First-principles data

- orthorhombic tridymite (SiO$_{2}$) (C222$_{1}$), uniaxial strain ε = -0.8% along [100]: GGA-PBE computed bandgap energy 5.53 eV [experimental value: unstrained SiO2 (phase not stated): band gap 9.0 eV (indirect)]
- ordered Ga$_{0.6}$Al$_{0.4}$Sb (Imm2): HSE06@PBE computed bandgap energy 1.09 eV [experimental value: Ga0.6Al0.4Sb (alloy, F-43m): band gap 1.16 eV (300 K, cast ingot, p-type 8.6e17 to 2.8e18 cm-3, optical)]
- Ga$_{2}$AlP$_{3}$ (I-4m2), (110)-plane biaxial strain: +1%: HSE06@PBE computed bandgap energy 2.14 eV
- argutite (GeO$_{2}$): GW (G₀W₀@PBE) computed bandgap energy 3.63 eV [experimental value: band gap 4.68 eV (rutile)]
- CaMgS$_{2}$ (R-3m), lattice fixed to that of SrMgS$_{2}$: GW (G₀W₀@PBE) computed bandgap energy 4.51 eV
- ZrW$_{3}$O$_{8}$ (P-4m2): HSE computed bandgap energy 0.00 eV
- ScInAlN$_{3}$ (P3m1), sheared by +1.8% between the [1-100] and [0001] axes: AM05 computed bandgap energy 0.87 eV
- ordered Na$_{0.5}$Li$_{0.5}$NbO$_{3}$ (R3), uniaxial strain ε = -0.8% along [0001]: GGA-PBEsol computed bandgap energy 3.11 eV
- Si3TiO8 (P-43m): PBE0 computed bandgap energy 4.90 eV
- InAlP2 (P-4m2), +2% uniaxial strain along [001]: GW (G₀W₀@PBEsol) computed bandgap energy 2.09 eV [experimental value: Al0.5In0.5P (alloy, F-43m): smallest direct gap 2.61 eV (film, 6e+17 carriers per cm³, p-type cladding layer in laser structure, photoreflectance)]
- ordered W$_{0.5}$Mo$_{0.5}$O$_{2}$ (Cmmm), uniaxial strain ε = +0.75% along [010]: GGA-PBE computed bandgap energy 0.00 eV
- Ni4GeSi3 (P21): WC computed bandgap energy 0.00 eV